Simulation summary

We ran r²SCAN on HSE06 geometries on N on O's site next to N on O's site in monoclinic HfO2 (P21/c) (charge +1, spin 1/2, on the O site with 3 Hf at a mean 2.08 Å and the O site with 3 Hf at a mean 2.08 Å, about C1 symmetry, nucleus: Hf with 6 O at 2.05 to 2.25 Å and 1 N at 2.19 Å, 2.19 Å from the atom with the most spin) (remark: the isotropic part lacks core polarization) and found that its isotropic hyperfine coupling constant of ¹⁷⁷Hf is -12.8 MHz and its dipolar ¹⁷⁷Hf hyperfine coupling constant T (A∥ = a_iso + 2T) is 0.69 MHz.